According to r²SCAN+rVV10, substitutional Hf on the Se site in freestanding 2H-MoSe$_2$ monolayer (remark: not checked against measurements) has a formation energy when neutral (from hcp Hf and solid Se) of 2.65 eV.